DFT results

lithium iron fluoride LiFeF4 in Cmmm, uniaxial strain ε = +1.6% along [100] / LDA+U / largest spin moment on one atom 4.225 μB
calcium osmium ruthenium oxide CaOsRuO6 in P312 / DFT-LDA / largest spin moment on one atom 0.001 μB
alpha-oxygen (O), at 3 GPa / sX-LDA / largest spin moment on one atom 0.887 μB
cobalt chromium tin oxide CoCr2SnO6 in R3 / AM05 / largest spin moment on one atom 2.861 μB